First-principles data

| formula | space group | theory | result |
|---|---|---|---|
| K2RhCl6 | #225 | r2SCAN+rVV10 | μ_Rh 0.54 Bohr magnetons; μ_Cl 0.05 Bohr magnetons |
| La$_3$Pd$_2$Al$_4$ | C2/m | r2SCAN meta-GGA | mean atoms-in-molecules (AIM) basin volume for La 24.8 Å3; mean atoms-in-molecules (AIM) basin volume for Pd 29.7 Å3; mean atoms-in-molecules (AIM) basin volume for Al 19.7 Å3 |